amorphous HfO2 bearing 6.7 OH groups per square nanometer, surface Hf atom (bonded to 6 O, and to N of the adsorbate; 3.0 Å below the adsorbate-free surface's top heavy atom) beside reacted Hf(NMe2)4 (turned into C8H25HfN4 (with H from the slab, on Hf and O)), θ = 0.84 nm⁻² by HSE06 ΔSCF on r2SCAN+rVV10 geometries (remark: its lab check passed, but had no case like this; one small patch, and a learned potential made the glass; its calibration, in a metal, may not carry over; other products may be lower; less sure for a transition metal in a compound) => Hf 4f7/2 XPS binding energy referred to the vacuum level of the surface before adsorption and calibrated to a single measured peak 21.03 eV